{"compound": "complexation equilibrium [Ni(H2O)6]²⁺ + NO3⁻ ⇌ [Ni(NO3)(H2O)5]⁺ + H2O in water", "system": "ligand, in any protonation state: nitrate", "method": "LC-ωPBE-D3(BJ)/SMD//B3LYP-D4 with no outer waters", "remark": "the same calculation in ωB97M-V/SMD missed its lab check; the method's mean absolute error on like measurements is 8.8 log units", "base-10 logarithm of the binding constant K at 25 °C": 2.6}
{"compound": "the aqueous equilibrium [Cd(H2O)7]²⁺ + F⁻ ⇌ [CdF(H2O)5]⁺ + 2 H2O", "method": "ωB97M-V/SMD//B3LYP-D4 with 12 explicit outer waters plus a DLPNO-CCSD(T) correction found without them", "remark": "the same calculation in ωB97M-V/SMD missed its lab check; the method's mean absolute error on like measurements is 2.3 log units", "base-10 logarithm of the binding constant K at 25 °C": 3.8}
{"compound": "complexation reaction [Co(H2O)6]³⁺ + C3H2O4²⁻ = [Co(C3H2O4)(H2O)4]⁺ + 2 H2O in water", "system": "ligand, in any protonation state: malonate", "method": "ωB97M-V/C-PCM//B3LYP-D4 with no outer waters", "remark": "the same calculation in ωB97M-V/SMD missed its lab check", "base-10 logarithm of the binding constant K at 25 °C": 47.1}
{"compound": "complexation equilibrium [Zn(H2O)6]²⁺ + NO3⁻ ⇌ [Zn(NO3)(H2O)5]⁺ + H2O in water", "system": "ligand, in any protonation state: nitrate", "method": "ωB97M-V/C-PCM//B3LYP-D4 with no outer waters", "remark": "the same calculation in ωB97M-V/SMD missed its lab check", "base-10 logarithm of the binding constant K at 25 °C": 2.0}
{"compound": "[Cu(NH2OH)(H2O)5]²⁺ + NH2OH ⇌ [Cu(NH2OH)2(H2O)4]²⁺ + H2O in water", "system": "ligand, in any protonation state: hydroxylamine", "method": "ωB97M-V/SMD//B3LYP-D4 with no outer waters", "remark": "this method missed its lab check; the method's mean absolute error on like measurements is 8.1 log units", "base-10 logarithm of the binding constant K at 25 °C": 3.8, "standard reaction Gibbs energy at 25 °C [kJ mol⁻¹]": -21.7}
{"compound": "aqueous equilibrium [AgCl2]⁻ + Cl⁻ + H2O ⇌ [AgCl3(H2O)]²⁻", "method": "r2SCAN-D4/SMD//B3LYP-D4 with 12 explicit outer waters", "remark": "the same calculation in ωB97M-V/SMD missed its lab check; the method's mean absolute error on like measurements is 1.9 log units", "base-10 logarithm of the binding constant K at 25 °C": -2.9}
{"compound": "complexation reaction [Co(H2O)6]³⁺ + C4H4O6²⁻ = [Co(C4H4O6)(H2O)4]⁺ + 2 H2O in water", "system": "ligand, in any protonation state: L-tartrate", "method": "ωB97M-V/C-PCM//B3LYP-D4 with no outer waters", "remark": "the same calculation in ωB97M-V/SMD missed its lab check", "base-10 logarithm of the binding constant K at 25 °C": 43.6}
{"compound": "displacement of 2 H2O from [Ni(H2O)6]²⁺(aq) by C2H4NO2⁻(aq) to form [Ni(C2H4NO2)(H2O)4]⁺(aq)", "system": "ligand, in any protonation state: glycinate", "method": "r2SCAN-D4/SMD//B3LYP-D4 with no outer waters", "remark": "the same calculation in ωB97M-V/SMD missed its lab check; the method's mean absolute error on like measurements is 8.8 log units", "base-10 logarithm of the binding constant K at 25 °C": 15.8}
{"compound": "formation of [Co(C2H7NO)(H2O)4]²⁺ from [Co(H2O)6]²⁺ and C2H7NO with release of 2 H2O in aqueous solution", "system": "ligand, in any protonation state: ethanolamine", "method": "r2SCAN-D4/SMD//B3LYP-D4 with no outer waters", "remark": "the same calculation in ωB97M-V/SMD missed its lab check; the method's mean absolute error on like measurements is 8.8 log units", "base-10 logarithm of the binding constant K at 25 °C": 6.6}
{"compound": "reaction [Fe(H2O)6]³⁺ + C2H6O2 ⇌ [Fe(C2H6O2)(H2O)4]³⁺ + 2 H2O in aqueous solution", "system": "ligand, in any protonation state: ethylene glycol", "method": "PBE0-D3(BJ)/SMD//B3LYP-D4 with 12 explicit outer waters", "remark": "the same calculation in ωB97M-V/SMD missed its lab check; the method's mean absolute error on like measurements is 2.2 log units", "base-10 logarithm of the binding constant K at 25 °C": 1.9}
{"compound": "[GaF(H2O)5]²⁺ + F⁻ = [GaF2(H2O)4]⁺ + H2O in aqueous solution", "method": "ωB97M-V/SMD//B3LYP-D4 with 12 explicit outer waters plus a DLPNO-CCSD(T) correction found without them", "remark": "the same calculation in ωB97M-V/SMD missed its lab check; the method's mean absolute error on like measurements is 2.3 log units", "base-10 logarithm of the binding constant K at 25 °C": 3.6}
{"compound": "complex-formation step [Zn(NO3)(H2O)5]⁺ + NO3⁻ → [Zn(NO3)2(H2O)4] + H2O in aqueous medium", "system": "ligand, in any protonation state: nitrate", "method": "LC-ωPBE-D3(BJ)/SMD//B3LYP-D4 with no outer waters", "remark": "the same calculation in ωB97M-V/SMD missed its lab check; the method's mean absolute error on like measurements is 8.8 log units", "base-10 logarithm of the binding constant K at 25 °C": 0.6}
{"compound": "reaction [Au(H2O)4]³⁺ + C2H8N2 ⇌ [Au(C2H8N2)(H2O)2]³⁺ + 2 H2O in aqueous solution", "system": "ligand, in any protonation state: ethylenediamine", "method": "r2SCAN-D4/SMD//B3LYP-D4 with 12 explicit outer waters", "remark": "the same calculation in ωB97M-V/SMD missed its lab check; the method's mean absolute error on like measurements is 1.9 log units; a structure keeps a stray imaginary mode", "base-10 logarithm of the binding constant K at 25 °C": 28.1}
{"compound": "[Al(H2O)6]^3+ + C4H4O4^2- = [Al(C4H4O4)(H2O)5]^+ + H2O (aqueous)", "system": "ligand, in any protonation state: succinate", "method": "ωB97M-V/SMD//B3LYP-D4 with no outer waters", "remark": "this method missed its lab check; the method's mean absolute error on like measurements is 8.1 log units", "base-10 logarithm of the binding constant K at 25 °C": 21.5, "standard reaction Gibbs energy at 25 °C [kJ mol⁻¹]": -122.8}
{"compound": "formation of [Zn(NH3)4]²⁺ from [Zn(NH3)3(H2O)3]²⁺ and NH3 with release of 3 H2O in aqueous solution", "method": "ωB97M-V/SMD//B3LYP-D4 with 12 explicit outer waters", "remark": "this method missed its lab check; the method's mean absolute error on like measurements is 1.8 log units", "base-10 logarithm of the binding constant K at 25 °C": 2.8, "standard reaction Gibbs energy at 25 °C [kJ mol⁻¹]": -16.0}
{"compound": "the aqueous equilibrium [CeF6]²⁻ + F⁻ ⇌ [CeF7]³⁻", "method": "r2SCAN-D4/SMD//B3LYP-D4 with no outer waters", "remark": "the same calculation in ωB97M-V/SMD missed its lab check; the method's mean absolute error on like measurements is 8.8 log units", "base-10 logarithm of the binding constant K at 25 °C": 2.0}
{"compound": "displacement of 2 H2O from [Mn(H2O)6]²⁺(aq) by C2H4NO2⁻(aq) to form [Mn(C2H4NO2)(H2O)4]⁺(aq)", "system": "ligand, in any protonation state: glycinate", "method": "ωB97M-V/C-PCM//B3LYP-D4 with no outer waters", "remark": "the same calculation in ωB97M-V/SMD missed its lab check", "base-10 logarithm of the binding constant K at 25 °C": 15.2}
{"compound": "complexation equilibrium [Sn(H2O)5]²⁺ + H3SiO4⁻ ⇌ [Sn(H3SiO4)(H2O)4]⁺ + H2O in water", "system": "ligand, in any protonation state: silicate", "method": "DLPNO-CCSD(T)/CBS//B3LYP-D4 plus ωB97M-V/SMD solvation with no outer waters", "remark": "the same calculation in ωB97M-V/SMD missed its lab check; the method's mean absolute error on like measurements is 9.5 log units", "base-10 logarithm of the binding constant K at 25 °C": 16.9}
{"compound": "[Sr(H2O)9]²⁺ + C6H4O2²⁻ = [Sr(C6H4O2)(H2O)6] + 3 H2O (aqueous)", "system": "ligand, in any protonation state: catecholate", "method": "ωB97M-V/SMD//B3LYP-D4 with no outer waters", "remark": "this method missed its lab check; the method's mean absolute error on like measurements is 8.1 log units", "base-10 logarithm of the binding constant K at 25 °C": 12.8, "standard reaction Gibbs energy at 25 °C [kJ mol⁻¹]": -72.8}
{"compound": "[Co(C3H4N2)(H2O)5]²⁺ + C3H4N2 ⇌ [Co(C3H4N2)2(H2O)4]²⁺ + H2O in water", "system": "ligand, in any protonation state: imidazole", "method": "ωB97M-V/SMD//B3LYP-D4 with 12 explicit outer waters", "remark": "this method missed its lab check; the method's mean absolute error on like measurements is 1.8 log units", "base-10 logarithm of the binding constant K at 25 °C": 3.1, "standard reaction Gibbs energy at 25 °C [kJ mol⁻¹]": -17.5}
{"compound": "formation of [Pd(C2H8N2)(H2O)2]²⁺ from [Pd(H2O)4]²⁺ and C2H8N2 with release of 2 H2O in aqueous solution", "system": "ligand, in any protonation state: ethylenediamine", "method": "ωB97M-V/SMD//B3LYP-D4 with 12 explicit outer waters", "remark": "this method missed its lab check; the method's mean absolute error on like measurements is 1.8 log units; a structure keeps a stray imaginary mode", "base-10 logarithm of the binding constant K at 25 °C": 24.3, "standard reaction Gibbs energy at 25 °C [kJ mol⁻¹]": -138.6}
{"compound": "reaction [Co(H2O)6]³⁺ + H2PO4⁻ ⇌ [Co(H2PO4)(H2O)5]²⁺ + H2O in aqueous solution", "system": "ligand, in any protonation state: phosphate", "method": "PBE0-D3(BJ)/SMD//B3LYP-D4 with no outer waters", "remark": "the same calculation in ωB97M-V/SMD missed its lab check; the method's mean absolute error on like measurements is 8.8 log units", "base-10 logarithm of the binding constant K at 25 °C": 13.2}
{"compound": "the aqueous equilibrium [Ga(H2O)6]³⁺ + CH3S⁻ ⇌ [Ga(CH3S)(H2O)5]²⁺ + H2O", "system": "ligand, in any protonation state: methanethiolate", "method": "ωB97M-V/SMD//B3LYP-D4 with 12 explicit outer waters", "remark": "this method missed its lab check; the method's mean absolute error on like measurements is 1.8 log units; a structure keeps a stray imaginary mode", "base-10 logarithm of the binding constant K at 25 °C": 7.0, "standard reaction Gibbs energy at 25 °C [kJ mol⁻¹]": -39.8}
{"compound": "complex-formation step [Cu(H2O)4]⁺ + C2F3O2⁻ → [Cu(C2F3O2)(H2O)3] + H2O in aqueous medium", "system": "ligand, in any protonation state: trifluoroacetate", "method": "PBE0-D3(BJ)/SMD//B3LYP-D4 with 12 explicit outer waters", "remark": "the same calculation in ωB97M-V/SMD missed its lab check; the method's mean absolute error on like measurements is 2.2 log units", "base-10 logarithm of the binding constant K at 25 °C": 0.8}